Calculated properties

Rb6HCl2F3 (C2/m) | r2SCAN+rVV10 | rubidium 4p occupation number per atom: 6.0 | band center ε_4p − E_VBM of occupied Rb states: -10.27 eV | hydrogen 1s occupation number per atom: 1.6 | band center ε_1s − E_VBM of occupied H states: -0.16 eV | chlorine 3p occupation number per atom: 5.8 | band center ε_3p − E_VBM of occupied Cl states: -2.44 eV
Y2Co3Ni (R-3m) | r2SCAN | fractional change in magnetic moment per fractional change in volume: 1.17 | hydrostatic bulk modulus: 110 GPa
RbHg2 (Imma) | r2SCAN | hyperbolic window width: 0.02 eV | average interband ε₂ between 800 and 2500 nm: 10
TiV4W3 (P4/mmm) | r2SCAN | wavelength at the reflectance minimum: 400 nm | dip reflectivity R_dip: 52 %
Sr2MgZn3Al4 (P-4m2) | r2SCAN | Mg NQCC (absolute value): 3.96 MHz | maximum magnesium nuclear quadrupole resonance (NQR) frequency: 1.19 MHz
LaPdPt3B (P6/mmm) | r2SCAN | closest Pt–B contact distance: 2.20 Å | closest Pd–Pt contact distance: 2.80 Å | closest La–Pt contact distance: 3.14 Å | closest La–Pd contact distance: 3.17 Å
C17H11BCl2F2N2O2 (P-1) | r2SCAN+rVV10 | VB1–VB2 splitting: 0.00 eV
InMoO4 (P-3m1) | r2SCAN+U | indium 5s occupation number per atom: 1.2 | band center ε_5s − E_VBM of occupied In states: -1.90 eV | indium 5p occupation number per atom: 0.5 | band center ε_5p − E_VBM of occupied In states: -4.21 eV | molybdenum 4d occupation number per atom: 3.4 | band center ε_4d − E_VBM of occupied Mo states: -4.45 eV